First-principles data

With DFT-PBEsol, we obtain for tetragonal Fe₅CoRh₂ [#139] a unit-cell parameter a of 5.785 Å, a c-axis length of 5.806 Å, a density of 9.296 g/cc and a mean nearest-neighbour distance of 2.508 Å.
Calculations on monoclinic La₃Pd₂Ge₄ [#12] (uniaxially strained by +0.5% along [010]) with DFT (r2SCAN) yield a unit-cell parameter a of 11.44 Å, a lattice constant b of 4.355 Å, a c-axis length of 8.589 Å, a density of 7.284 g/cc, a mean nearest-neighbour distance of 2.727 Å and a shortest La–neighbor distance in the first coordination shell of 3.232 Å.
With hybrid DFT (HSE06), we obtain for monoclinic In₃AsS₃ [#8] (ε_biax = -2.25% in the (010) plane) a unit-cell parameter a of 13.50 Å, a lattice constant b of 4.118 Å, a c-axis length of 6.997 Å, a density of 4.470 g/cc, a mean nearest-neighbour distance of 2.458 Å and a shortest As–neighbor distance in the first coordination shell of 2.572 Å.
With DFT-PBEsol, we obtain for orthorhombic Y₂Zn₂Co [#71] (at a pressure of 15 GPa) a unit-cell parameter a of 4.256 Å, a lattice constant b of 4.592 Å, a c-axis length of 8.439 Å, a density of 7.401 g/cc, a mean nearest-neighbour distance of 2.518 Å and an avg. NN distance at the Zn site (10 neighbors) of 2.674 Å.